Simulation summary

With HSE03, we obtain for GaAlN2 (R-3m) (under uniaxial strain of +2.4% in the [11-20] direction, other dimensions fixed) a theoretical bandgap of 3.06 eV.